Formula  Symmetry  Case  Method  Remark  ¹⁷⁷Hf isotropic hyperfine parameter a$_{iso}$ [MHz]  b(¹⁷⁷Hf) in A∥ = a + 2b [MHz]
monoclinic HfO2  P21/c  vacancy of O next to a vacancy of O, charge -1, spin 1/2, on the O site with 4 Hf at a mean 2.20 Å and the O site with 4 Hf at a mean 2.20 Å, about Ci symmetry, nucleus: Hf with 6 O at 2.04 to 2.26 Å, 3.32 Å from the atom with the most spin, mean of 2 alike  PBEsol on HSE06 geometries  hardly checked against measurements for such a metal; the orbital term is left out, and may be large; the isotropic part lacks core polarization  -8.51  3.12